Calculated properties

## Zr3Co6Ga2 (Im-3m)
r2SCAN meta-GGA results
magnetisation: 0.55 T
spin polarisation at Fermi level: -10 %

## Sr2CaAg9 (R-3m)
r2SCAN meta-GGA results
interband ε2 (0.5 eV): 123
interband ε2 (0.75 eV): 70
interband ε2 (1 eV): 31
interband ε2 (1.25 eV): 20
interband ε2 (1.5 eV): 12
interband ε2 (2 eV): 5.7